First-principles data

DFT-PBEsol run on LaLuAl2O6 (P4/mmm), at 2.5 GPa (remark: doubtful) finished: directionally averaged hole effective mass (harmonic mean) = 0.839 mₑ
DFT-r2SCAN run on HfSi3C2Ge2 (P3m1, No. 156), external pressure of 12 GPa finished: calculated E_gap = 0.00 eV
DFT-PBE run on Co2CS (Pmn21), -0.5% biaxial strain in the (010) plane finished: electronic density of states near the Fermi level (within about 0.2 eV) = 0.758 states/eV per atom, total energy per atom referenced to zero strain = 0.623 meV/atom, mean in-plane stress σ_∥ (positive = tensile) = -1.668 GPa
DFT (LDA) run on Rb2TaNbO6 (P4/mmm, No. 123) finished: calculated density = 7.059 g/cm3, mean distance to the closest neighbouring atom = 2.160 Å, lattice parameter a = 3.992 Å, unit-cell parameter c = 7.984 Å, mean distance between the rubidium site and the 12 closest atoms = 2.823 Å